First-principles data

Task: estimate the r2SCAN meta-GGA result for the (310) surface of monoclinic Au<sub>5</sub>Pd<sub>7</sub> (space group C2/m).
Answer: WF 5.31 eV

Q: What does r2SCAN meta-GGA give for the (001) surface of Co5Al6 (space group Immm)?
A: The WF is 4.64 eV.

Task: estimate the r2SCAN+rVV10 result for the (10-10) surface of sudburyite (PdSb) (space group P63/mmc).
Answer: WF 4.74 eV

Q: What does r2SCAN meta-GGA give for the (001) surface of CaB2C2 (space group I4/mcm)?
A: The WF is 1.30 eV.

Q: What does r2SCAN meta-GGA give for the (210) surface of ZrMnGe (space group Pnma)?
A: The WF is 4.31 eV.

Q: What does RPBE give for the (010) surface of orthorhombic Sn<sub>3</sub>AgSe<sub>4</sub> (space group Cmmm)?
A: The WF is 4.49 eV.

Task: estimate the r2SCAN meta-GGA result for the (131) surface of orthorhombic AgCu<sub>4</sub>Sr (space group Cmmm).
Answer: WF 3.38 eV

Q: What does r2SCAN+rVV10 give for the (0001) surface of trigonal IrPrBr (space group P-3m1)?
A: The WF is 4.73 eV.